{"formula": "NbSn2(001) slab", "sg": "I4/mmm, No. 139", "case": "4.6 Å thick layer", "xc": "HSE06", "calculated energy gap [eV]": 0.00, "experimental value": "bulk NbSn2 (Fddd): band gap = 0 eV (a metal, no gap)"}